We ran DFT-LDA on a single layer of SnS-type SnSiSSe with Si and S in the upper sublayer and Sn and Se in the lower sublayer (optimized after seeding polar displacements) (remark: not checked against measurements; another form is lower than the polar one) and found that its unit-cell length along the armchair direction is 4.527 Å, its lattice constant along the zigzag direction is 3.673 Å, its geometric thickness (between the outermost planes of atomic centers) is 2.74 Å, its polar shift of the metal sublattice along the armchair direction is 0.536 Å and its electrostatic potential offset of the upper vacuum from the lower vacuum is -0.929 V.

We ran DFT-LDA on a single layer of SnS-type PbSnSSe with Sn and Se in the upper sublayer and Pb and S in the lower sublayer (optimized after seeding polar displacements) (remark: not checked against measurements; it has no polar well) and found that its unit-cell length along the armchair direction is 4.163 Å, its lattice constant along the zigzag direction is 4.164 Å, its geometric thickness (between the outermost planes of atomic centers) is 2.74 Å, its polar shift of the metal sublattice along the armchair direction is -0.002 Å and its electrostatic potential offset of the upper vacuum from the lower vacuum is -0.610 V.

When a single layer of SnS-type SnGeSeTe with Ge and Te in the upper sublayer and Sn and Se in the lower sublayer (optimized after seeding polar displacements) is calculated with r²SCAN (remark: not checked against measurements), the unit-cell length along the armchair direction is 4.595 Å, the lattice constant along the zigzag direction is 4.173 Å, the geometric thickness (between the outermost planes of atomic centers) is 2.86 Å, the polar shift of the metal sublattice along the armchair direction is 0.427 Å, the 2D in-plane polarisation is 378 pC/m and the electrostatic potential offset of the upper vacuum from the lower vacuum is -0.339 V.